Calculated properties

Calculations on an O atom (bonded to 2 In and 2 Zn; 3.29 Å from the defect) at an O vacancy (charge 0; the missing O was bonded to 1 In and 3 Zn; nearest metals In at 2.1 Å, Zn at 2.2 Å, Zn at 2.5 Å, Zn at 2.7 Å and Zn at 3.1 Å) in a-InZnO (In:Zn = 1:5) with HSE06 on r2SCAN geometries (remark: such values missed their lab check; a learned potential made the glass; it may ionize in a larger cell) yield a quadrupole coupling C_Q of ¹⁷O of 3.56 MHz.

Calculations on F diffusion along the coincidence interface of Rh(111) with two sheets of graphene (lattice-matched at 13:16 surface cells with a 13.9° twist, mismatch strain of -1.6% and -1.6% taken up by graphene) with RPBE+D4 (remark: the same calculation in r2SCAN missed its lab check; an idealized interface; its electronic state is unsure; its dispersion energy is unsure) yield an activation energy including any defect formation (along [-101]) of 0.45 eV, an activation energy including any defect formation (along [1-21]) of 0.45 eV, an activation energy in the easiest direction minus the bulk's of -2.14 eV and an activation energy in the easiest direction minus the bulk's, plus the segregation energy of -5.57 eV.

With HSE06, we obtain for Li on Zn's site in MgZn7Se8 (F-43m) (an ordered alloy, on the 4b site with 4 Se neighbours at a mean 2.47 Å) a distance from the Li atom to its nearest neighbour, Se (charge +1) of 2.38 Å, a displacement of the Li atom from the lattice site (charge +1) of 0.48 Å, a distance from the Li atom to its nearest neighbour, Se (charge -1) of 2.48 Å and a displacement of the Li atom from the lattice site (charge -1) of 0.02 Å.

Calculations on the nearest metal to an H on metal at an O vacancy holding two H (charge 0) in a-InZnO (In:Zn = 1:2) with LAK ΔSCF on r2SCAN geometries (remark: not checked against measurements; a learned potential made the glass; some sites include a lasting rearrangement of the glass) yield a core-level Zn 2p binding-energy shift (relative to its element's mean in the defect-free film, mean over 13 sites where that is Zn) of 0.12 eV, a core-level Zn 2p binding-energy shift (relative to its element's mean in the defect-free film, lowest of 13 sites where that is Zn) of -0.24 eV, a core-level Zn 2p binding-energy shift (relative to its element's mean in the defect-free film, highest of 13 sites where that is Zn) of 0.74 eV, a scatter (1σ) of the core-level Zn 2p binding-energy shift (over 13 sites where that is Zn) of 0.23 eV, a core-level Zn 2p binding-energy shift (relative to its element's mean in the defect-free film, mean over the 9 sites where it's bonded to 3 O and 1 H) of 0.18 eV and a core-level Zn 2p binding-energy shift (relative to its element's mean in the defect-free film, mean over the 3 sites where it's bonded to 4 O and 1 H) of 0.08 eV.

Calculations on gaseous HBr (name: hydrogen bromide) with binary-encounter-Bethe (BEB) theory on Hartree-Fock orbitals with an ωB97M-V threshold (remark: this method missed its lab check) yield a peak total electron-impact ionization cross section of 4.60 Å².

Calculations on H interstitial close to the Si(111)/Si3N4 interface (interface 1, 5.8 Å deep in Si, 2 bonded Si neighbours when charged +1, 1 when charged -1) with r²SCAN (remark: one site in one model; the same calculation in HSE06 missed its lab check) yield an effective correlation energy U (charge 0) of 0.02 eV.

Calculations on the Hf_Al-V_Al associate in theta-Al2O3 (charge -1, spin 1/2, on the Al site with 4 O at a mean 1.77 Å and the Al site with 6 O at a mean 1.93 Å, about Cs symmetry, nucleus: Hf with 6 O at 1.98 to 2.17 Å, part of the defect, 6.58 Å from the atom with the most spin) with HSE06 (remark: the isotropic part lacks core polarization) yield an isotropic ¹⁷⁷Hf hyperfine coupling a of -0.02 MHz and an axial ¹⁷⁷Hf hyperfine coupling b (A∥ = a + 2b) of 0.01 MHz.

With transition-state theory with Eckart tunneling on ωB97M-V//ωB97X-D3(BJ), we obtain for the gas-phase abstraction Ru(cod)(CO)3 + OH → Ru(cyclo[CH2CH2CHCHCH2CHCHCH])(CO)3 + H2O (cod: 1,5-cyclooctadiene) (remark: not checked against measurements; overstated, as the saddle lies below the reactants) a log10 of the rate constant in cm³ molecule⁻¹ s⁻¹ (100 °C, high-pressure limit) of -10.4, a log10 of the rate constant in cm³ molecule⁻¹ s⁻¹ (200 °C, high-pressure limit) of -10.9, a log10 of the rate constant in cm³ molecule⁻¹ s⁻¹ (300 °C, high-pressure limit) of -11.2 and a log10 of the rate constant in cm³ molecule⁻¹ s⁻¹ (400 °C, high-pressure limit) of -11.4.

Calculations on the Cl_O-O_i associate in monoclinic ZrO2 (P21/c, monoclinic) (charge -2, spin 1/2, on the O site with 3 Zr at a mean 2.09 Å, about C1 symmetry, nucleus: Cl with 4 Zr at 2.46 to 2.79 Å and 6 O at 2.52 to 2.81 Å, part of the defect, 2.48 Å from the atom with the most spin) with r2SCAN on HSE06 geometries yield a quadrupole coupling eQVzz/h of ³⁵Cl of 11.0 MHz and a net spin on the atom (in its Voronoi cell) of 0.015 electrons.

With LAK on r2SCAN geometries, we obtain for a Zn atom (bonded to 4 O; 3.14 Å from the defect) at interstitial H (charge +1; as a hydroxyl; nearest metals Zn at 2.3 Å, Zn at 2.5 Å, Zn at 2.8 Å, Ga at 3.1 Å and Zn at 3.1 Å) in amorphous oxide with a metal composition of In:Ga:Zn = 3:1:2 (remark: such values missed their lab check; a learned potential made the glass) a quadrupole coupling C_Q of ⁶⁷Zn of -20.4 MHz.

With PBEsol on r2SCAN geometries, we obtain for dissolved Re in NbSi2 (P6222, hexagonal) (chemical potentials bounded by the elemental phases or spontaneous vacancy formation, competing compounds not considered) (remark: not checked against measurements) an equilibrium activation energy of diffusion as an interstitial, from its most stable site (Nb-rich) of 4.61 eV and an equilibrium activation energy of diffusion as an interstitial, from its most stable site (Si-rich) of 6.58 eV.

With rev-vdW-DF2, we obtain for the band of the Hf-N stretch of N bonded to two C and Hf (mixed with the rock of CH3 bonded to N; rock of CH3 bonded to C; one mode per cell) at the reacting site after the step N-H* + Hf(NEtMe)4 → N-Hf(NEtMe)3* + HNEtMe on NH2/H-terminated AlN(10-10) (one NH2 on each surface Al, one H on each surface N) (computational cell 0.9 nm² in area) (remark: the product may have lower forms) a mean length of the stretching bonds of 2.105 Å.